First-principles data

Crystal & Space group & Functional & p-type Fermi-level pinning energy above the valence-band maximum [eV] & Depth of the n-type pinning level below the bottom of the conduction band [eV] & Lesser of the p-type doping limit above E$_V$ and the n-type doping limit below E$_C$ [eV] \\
\hline
monoclinic Zn$_3$PI$_3$ & Pm, no. 6 & the study of doping limits (r2SCAN+rVV10, against HSE06's band edges) & 0.57 & 0.56 & 0.56 \\